DFT results

Task: estimate the r2SCAN result for RuGe (Pm-3m).
Answer: density of states within about 0.4 eV of the Fermi energy 0.215 states/eV per atom, GH 76.73 GPa, polycrystalline Young's modulus (Hill) 207.3 GPa, C11 430.8 GPa, C12 131.8 GPa and C44 47.39 GPa

Q: What does r2SCAN give for Cd5Se4Te2Zn (P3m1)?
A: The theoretical energy gap is 0.4 eV.

Q: What does r2SCAN give for Ti2W3 (R-3m)?
A: The unit cell dimension a is 4.487 Å, the lattice constant c is 13.72 Å, the mass density is 13.48 g/cm^3 and the average distance from each atom to its closest neighbor is 2.702 Å.

Task: estimate the MACE-MPA-0 (machine-learned potential) result for Ti4TaMo3Al2 (P4mm).
Answer: atomic volume 16 Å³ per atom